Simulation summary

MACE-MPA-0 (machine-learned potential) gives intermetallic ZrMnIr (Imma) (+1.5% biaxial strain in the (001) plane) a volume of 16.3 Å³/atom.
EAM (force field) predicts that intermetallic WMoPd4 (P4/mmm) (+4.5% shear strain between [001] and [110]) has an energy relative to the unstrained cell of 5.161 meV/atom and a shear stress of 2.342 GPa.